We ran HISS+SOC on the (100) face of AgAl2SiSr in Imm2, #44 (film thickness 4.2 Å) (remark: doubtful: it includes the strain energy of another functional's geometry) and found that its surface formation energy is 1.00 J/m2. We ran DFT (r2SCAN) on the (010) face of Au2NbTa in Cmm2, #35 (film thickness 8.4 Å) and found that its work function φ is 4.66 eV. We ran DFT (PBEsol) on Al7Co3Cu4 in P4/mmm, #123 and found that its a is 2.903 angstrom and its lattice parameter c is 20.22 angstrom. We ran DFT (r2SCAN) on HfO6SnSr2 in P21/c, #14 and found that its a is 5.746 angstrom, its unit-cell edge length b is 5.762 angstrom and its lattice parameter c is 9.949 angstrom. When La(Ba) in BaO6PbSn2 in Pmm2, #25 (1 in every 4 substituted) is calculated with DFT (r2SCAN), the substitutional energy is -0.79 eV. When AgAu2InMg2Y3 in Amm2, #38 is calculated with DFT (r2SCAN), the a is 4.148 angstrom, the unit-cell edge length b is 13.05 angstrom, the lattice parameter c is 7.600 angstrom, the ρ is 7.523 g/cc, the mean distance to the closest neighbouring atom is 2.899 angstrom and the minimum atomic pair distance r_min is 2.766 angstrom. When the (11-20) face of Al2Sc in P6/mmm, #191 (film thickness 6.7 Å) is calculated with DFT (LDA), the work function φ is 4.09 eV. We ran r²SCAN+SOC on Pb(Y) in AsSbY2 in R-3m, #166 (1 in every 14 substituted) (remark: doubtful: it includes the strain energy of another functional's geometry) and found that its substitutional energy is 4.04 eV. When Cd2Cu4GeSe4SiTe4 in P1, #1 is calculated with DFT (LDA) (remark: doubtful: the gap is so narrow that the bands may be crossed or inverted), the theoretical energy gap is 0.05 eV. We ran PBEsol+D3 on AlGaSSe in P3m1, #156 and found that its average electron effective mass is 0.56 mₑ. We ran r²SCAN+D3(BJ) on Rb(Ba) in Ba2LaO6Ru in R-3, #148 (1 in every 6 substituted) (remark: not the ground state) and found that its net μ_spin per cell is 8 μ_B and its maximum spin magnetic moment on a single atom is 1.728 μ_B. We ran r²SCAN+rVV10 on the (010) surface of PbZrO3 in P21/c (11.1 Å film) and found that its valence band maximum below the vacuum level is 5.19 eV. When the (010) face of Cu2InSSe2 in Cc, #9 (film thickness 11.7 Å) is calculated with DFT (r2SCAN), the DOS within ~0.2 eV of EF is 0.624 states/eV per atom. When Se(Ni) (site 2 of 3) in Ba6Ni5O15 in R32, #155 (1 in every 5 substituted) is calculated with DFT (PBEsol), the substitutional energy is 0.43 eV. When the (010) face of Cd2I7Tl3 in Pbam, #55 (film thickness 7.4 Å) is calculated with DFT (r2SCAN), the valence band maximum below the vacuum level is 6.01 eV. We ran r²SCAN+D3(BJ)-ATM on Ga2SSi in I-42d, #122 (remark: doubtful) and found that its average electron effective mass is 0.45 mₑ. When In(Pd) in Al5PdY in P4/mmm, #123 (1 in every 4 substituted) is calculated with SG4, the DOS within ~0.4 eV of EF is 0.353 states/eV per atom. When the (0001) face of Co2Cu3Ni2 in R-3m, #166 (film thickness 14.3 Å) is calculated with DFT (r2SCAN), the work function φ is 4.73 eV. We ran DFT (LDA) on Sb(Se) (next to 3 Mo) in MoS2Se2W in P3m1, #156 (1 in every 8 substituted) (remark: doubtful) and found that its net μ_spin per cell is 0.003 μ_B and its maximum spin magnetic moment on a single atom is 0.002 μ_B. When the (110) face of O4RuTa in I41md, #109 (film thickness 7.2 Å) is calculated with DFT (PBEsol), the magnetic moment is 0.14 Bohr magnetons per atom. We ran EV93 on C2HfN2Ti3 in R-3m, #166 and found that its DOS within ~0.4 eV of EF is 0.328 states/eV per atom. When Br(Te) in stannite-type Cu2SiTe4Zn (1 in every 16 substituted) is calculated with r²SCAN+D4, the net μ_spin per cell is 1 μ_B and the maximum spin magnetic moment on a single atom is 0.304 μ_B. We ran DFT (r2SCAN) on the (001) face of Cr2ScTe4 in C2/m, #12 (film thickness 12.2 Å) (remark: doubtful: it includes the strain energy of another functional's geometry) and found that its surface formation energy is 0.84 J/m2. We ran PET-OMat-S (machine-learned potential) on Li6P2Se5Te3 in P1, #1 and found that its speed of sound (shear waves, polycrystal) is 1.621 km s⁻¹ and its θD^el is 182.3 K. When Bi(Se) in SSeTe2W2 in P3m1, #156 (1 in every 4 substituted) is calculated with SevenNet-l3i5 (machine-learned potential) (remark: doubtful: it includes the strain energy of another functional's geometry), the substitutional energy is 1.89 eV. When the (10-10) surface of NbMoSi in P-62m (17.9 Å film) is calculated with DFT (PBEsol), the work function φ is 4.40 eV. We ran DFT (r2SCAN) on molybdenum-site vanadium in MoNb3Ru in C2/c, #15 (1 in every 6 substituted) and found that its DOS within ~0.4 eV of EF is 0.475 states/eV per atom. When InRu3V2 in P4/mmm, #123 is calculated with vdW-DF3-opt1, the DOS within ~0.4 eV of EF is 0.981 states/eV per atom. When a (100) film of Mn5Ge (about 7 Å thick) is calculated with DFT (LDA) (remark: doubtful), the DOS within ~0.2 eV of EF is 1.056 states/eV per atom, the spin polarisation near the Fermi level is 12.97 % and the maximum spin magnetic moment on a single atom is 3.751 μ_B. When La2Zn2In in P4/mbm is calculated with PET-OMAD-S (machine-learned potential), the mean atomic volume is 24.1 Å³/atom. We ran hybrid DFT (HSE06) on molybdenum-site vanadium in CrMoNbTa in F-43m, #216 (1 in every 8 substituted) (remark: doubtful: it includes the strain energy of another functional's geometry) and found that its substitutional energy is 0.29 eV. When K(i)^{0} in KSe in P-62m, #189 (K-rich environment, 36 atoms per supercell) is calculated with hybrid DFT (HSE06) (remark: doubtful: it includes the strain energy of another functional's geometry), the ΔEf is 0.04 eV.